DFT results

tetragonal Mg2GeSe4 in I-42m, No. 121, 300 K | r2SCAN+rVV10 | frequency below which heat is carried in 100 nm grains (50%): 45 cm-1 | frequency below which heat is carried in 100 nm grains (90%): 133 cm-1
tetragonal CuIn4AlSe8 in P-42m, No. 111, 600 K | r2SCAN+rVV10 | frequency below which heat is carried in 100 nm grains (50%): 34 cm-1 | frequency below which heat is carried in 100 nm grains (90%): 66 cm-1
cubic AgBi5Se8 in F-43m, No. 216, 300 K | r2SCAN+rVV10 | frequency below which heat is carried in 100 nm grains (50%): 21 cm-1 | frequency below which heat is carried in 100 nm grains (90%): 81 cm-1
triclinic Mg4TiN4 in P-1, No. 2, 600 K | r²SCAN | frequency below which heat is carried in 100 nm grains (50%): 127 cm-1 | frequency below which heat is carried in 100 nm grains (90%): 303 cm-1
triclinic MgMnB2O5 in P-1, No. 2, 600 K | r2SCAN+U | frequency below which heat is carried in 100 nm grains (50%): 92 cm-1 | frequency below which heat is carried in 100 nm grains (90%): 348 cm-1
half-Heusler LuNiBi, 600 K | r²SCAN | frequency below which heat is carried in 100 nm grains (50%): 71 cm-1 | frequency below which heat is carried in 100 nm grains (90%): 118 cm-1
Ba2Ti4O9F2 in C2/m, at 300 K | r²SCAN | frequency below which heat is carried in 100 nm grains (50%): 82 cm-1 | frequency below which heat is carried in 100 nm grains (90%): 343 cm-1
tetragonal AlTaO4 in I4_1md, No. 109, 600 K | r²SCAN | frequency below which heat is carried in 100 nm grains (50%): 96 cm-1 | frequency below which heat is carried in 100 nm grains (90%): 312 cm-1
rhombohedral RhBO3 in R-3c, No. 167, 300 K | r²SCAN | frequency below which heat is carried in 100 nm grains (50%): 154 cm-1 | frequency below which heat is carried in 100 nm grains (90%): 284 cm-1
tetragonal ordered Hg0.5Cd0.5S in I-42d, No. 122, 300 K | r2SCAN+rVV10 | frequency below which heat is carried in 100 nm grains (50%): 58 cm-1 | frequency below which heat is carried in 100 nm grains (90%): 117 cm-1
monoclinic SrZnB2O5 in C2, No. 5, 600 K | r²SCAN | frequency below which heat is carried in 100 nm grains (50%): 56 cm-1 | frequency below which heat is carried in 100 nm grains (90%): 207 cm-1
Rb2SnAs2 in Ibam, at 300 K | r2SCAN+rVV10 | frequency below which heat is carried in 100 nm grains (50%): 35 cm-1 | frequency below which heat is carried in 100 nm grains (90%): 191 cm-1
CaMnOSe in Cmc21, at 300 K | r²SCAN | frequency below which heat is carried in 100 nm grains (50%): 62 cm-1 | frequency below which heat is carried in 100 nm grains (90%): 168 cm-1
tetragonal Cs3Ta(O2)4 in I-42m, No. 121, 300 K | r²SCAN | frequency below which heat is carried in 100 nm grains (50%): 33 cm-1 | frequency below which heat is carried in 100 nm grains (90%): 85 cm-1
rhombohedral NiMnF6 in R-3, No. 148, 300 K | r2SCAN+U | frequency below which heat is carried in 100 nm grains (50%): 82 cm-1 | frequency below which heat is carried in 100 nm grains (90%): 199 cm-1
BaCaFeN2 in C2/m, at 300 K | r²SCAN | frequency below which heat is carried in 100 nm grains (50%): 58 cm-1 | frequency below which heat is carried in 100 nm grains (90%): 134 cm-1
tetragonal MgAl2Te4 in I-4, No. 82, 300 K | r2SCAN+rVV10 | frequency below which heat is carried in 100 nm grains (50%): 44 cm-1 | frequency below which heat is carried in 100 nm grains (90%): 86 cm-1
CuIn3P2Te2 in P-4m2, at 300 K | r2SCAN+rVV10 | frequency below which heat is carried in 100 nm grains (50%): 55 cm-1 | frequency below which heat is carried in 100 nm grains (90%): 99 cm-1
Nd4N2Se3 in C2/c, at 300 K | r²SCAN | frequency below which heat is carried in 100 nm grains (50%): 55 cm-1 | frequency below which heat is carried in 100 nm grains (90%): 178 cm-1
half-Heusler LuNiSb in F-43m, at 300 K | r²SCAN | frequency below which heat is carried in 100 nm grains (50%): 80 cm-1 | frequency below which heat is carried in 100 nm grains (90%): 150 cm-1
tetragonal MgMnInO4 in P4_122, No. 91, 600 K | r2SCAN+U | frequency below which heat is carried in 100 nm grains (50%): 81 cm-1 | frequency below which heat is carried in 100 nm grains (90%): 228 cm-1
monoclinic FePS in P2_1/c, No. 14, 600 K | r²SCAN | frequency below which heat is carried in 100 nm grains (50%): 198 cm-1 | frequency below which heat is carried in 100 nm grains (90%): 306 cm-1
rhombohedral La6TeO12 in R-3, No. 148, 600 K | r²SCAN | frequency below which heat is carried in 100 nm grains (50%): 58 cm-1 | frequency below which heat is carried in 100 nm grains (90%): 157 cm-1
BiCoRuO6 in P312, at 300 K | r2SCAN+U | frequency below which heat is carried in 100 nm grains (50%): 85 cm-1 | frequency below which heat is carried in 100 nm grains (90%): 305 cm-1
AuF2 in Immm, at 300 K | r2SCAN+rVV10 | frequency below which heat is carried in 100 nm grains (50%): 59 cm-1 | frequency below which heat is carried in 100 nm grains (90%): 152 cm-1
hexagonal InGaS3 in P6_1, No. 169, 600 K | r²SCAN | frequency below which heat is carried in 100 nm grains (50%): 33 cm-1 | frequency below which heat is carried in 100 nm grains (90%): 68 cm-1
Ga-1212 (Sr2YCu2GaO7), 300 K | r²SCAN | frequency below which heat is carried in 100 nm grains (50%): 82 cm-1 | frequency below which heat is carried in 100 nm grains (90%): 423 cm-1
orthorhombic Mg3VO4 in Cmmm, No. 65, 300 K | r2SCAN+U | frequency below which heat is carried in 100 nm grains (50%): 209 cm-1 | frequency below which heat is carried in 100 nm grains (90%): 374 cm-1
monoclinic CrPSe2S2 in C2/m, No. 12, 600 K | r2SCAN+rVV10 | frequency below which heat is carried in 100 nm grains (50%): 48 cm-1 | frequency below which heat is carried in 100 nm grains (90%): 112 cm-1
tetragonal YAgSe2 in P-42_1m, No. 113, 300 K | r²SCAN | frequency below which heat is carried in 100 nm grains (50%): 44 cm-1 | frequency below which heat is carried in 100 nm grains (90%): 155 cm-1
rhombohedral MgZn2WO6 in R3, No. 146, 300 K | r²SCAN | frequency below which heat is carried in 100 nm grains (50%): 75 cm-1 | frequency below which heat is carried in 100 nm grains (90%): 293 cm-1
tetragonal Al2SeS2 in I4_1md, No. 109, 600 K | r2SCAN+rVV10 | frequency below which heat is carried in 100 nm grains (50%): 63 cm-1 | frequency below which heat is carried in 100 nm grains (90%): 236 cm-1